First-principles data

According to optB88-vdW//r²SCAN+rVV10, HfCl4 adsorbed on fluorine-terminated TiN(111) with fluorine on every site that the next nitrogen layer would occupy (slab cell with a surface area of 0.93 nm²) (remark: not checked against measurements) has an adsorption energy of the intact molecule, negative when bound of -0.52 eV.

According to RPBE//r²SCAN+rVV10, H2O adsorbed on a full inhibitor layer of ethanol (bound by EtOH → C2H5O* + ½ H2; 5.9 per nm²) on bare Mo(110) (1.54 nm² cell) (remark: r2SCAN+rVV10 missed its lab check on layers' densities and losses; includes a rearrangement of the surface; the reference surface relaxed to a lower form) has an adsorption energy of the intact molecule, negative when bound of 0.14 eV.